Computed values

At the HSE level, YRhAu2 [P4/mmm] shows a mean density of states in a window of roughly ±0.4 eV centred on E_F of 0.144 states/eV per atom.
At the r²SCAN level, a neutral Ga vacancy in MgPd2Ga [Fm-3m] (32-atom cell) shows a mean density of states in a window of roughly ±0.4 eV centred on E_F of 0.401 states/eV per atom.
At the GGA-PBEsol level, FeNbF6 [Fm-3m] shows a mean density of states in a window of roughly ±0.4 eV centred on E_F of 0.565 states/eV per atom, a spin polarization near E_F of -98.70 % and a max. atomic spin moment m_s of 3.456 μ_B.
According to r²SCAN-L, the neutral C_i defect in orthorhombic ordered Si1.5Ge0.5C [Pmn21] (24 atoms/cell) has a mean density of states in a window of roughly ±0.4 eV centred on E_F of 0.137 states/eV per atom.
At the DFT-LDA level, the P_B defect (site 1 of 3) in tetragonal yttrium tetraboride [P4/mbm] (site fraction 1/32) shows a mean density of states in a window of roughly ±0.4 eV centred on E_F of 0.132 states/eV per atom.
At the r²SCAN level, a neutral Co vacancy in RuCoGaSi [F-43m] (32-atom cell) shows a mean density of states in a window of roughly ±0.4 eV centred on E_F of 0.337 states/eV per atom.
At the GGA-PBEsol level, the Lu_Sc defect in tetragonal Sc2NbPt9 [P4/mmm] (site fraction 1/4) shows a mean density of states in a window of roughly ±0.4 eV centred on E_F of 0.399 states/eV per atom.
At the DFT-LDA level, Pt substituting for Pd in Ca2PdCuP2 [P-6m2] (1 in 4) (remark: doubtful) shows a mean density of states in a window of roughly ±0.4 eV centred on E_F of 0.293 states/eV per atom.
According to OFR2, the neutral H_i defect in monoclinic Hf4Nb2Al3C3 [C2/c] (24 atoms/cell) has a mean density of states in a window of roughly ±0.4 eV centred on E_F of 0.308 states/eV per atom.
According to GGA-PBEsol, Ga substituting for Cu (site 3 of 3) in Pt2Cu5Zn [Pbam] (1 in 20) has a mean density of states in a window of roughly ±0.4 eV centred on E_F of 0.236 states/eV per atom.
According to r²SCAN-L, the neutral Cu_Y defect in tetragonal Y2CuZnAs2O2 [P-4m2] (32 atoms/cell) has a mean density of states in a window of roughly ±0.4 eV centred on E_F of 0.338 states/eV per atom.
According to GGA-PBEsol, trigonal Ni2Au3CuSn6 [P-31m] has a mean density of states in a window of roughly ±0.4 eV centred on E_F of 0.397 states/eV per atom, a G_Hill of 40.48 GPa, an isotropic Young's modulus in the Voigt–Reuss–Hill (VRH) scheme of 107.7 GPa, a C11 of 145.1 GPa, a C12 of 87.34 GPa and a C13 of 74.81 GPa.
According to r²SCAN, the Mo_Pt defect in MnP-type platinum monosilicide (site fraction 1/16) has a mean density of states in a window of roughly ±0.4 eV centred on E_F of 0.236 states/eV per atom.
At the r²SCAN level, the neutral Al_W defect in cubic Ti2WAl [Fm-3m] (32 atoms/cell) shows a mean density of states in a window of roughly ±0.4 eV centred on E_F of 0.542 states/eV per atom.
According to GGA-PBEsol, the Zr_Ta defect (next to 6 Mo and 2 Ta) in trigonal Ta2Mo [P-3m1] (site fraction 1/24) has a mean density of states in a window of roughly ±0.4 eV centred on E_F of 0.985 states/eV per atom.
At the r²SCAN+rVV10 level, the neutral Zn_Mg defect (next to 8 Mg and 4 Zn) in monoclinic ordered Mg2.5Zn0.5In [C2/m] (32 atoms/cell) shows a mean density of states in a window of roughly ±0.4 eV centred on E_F of 0.353 states/eV per atom.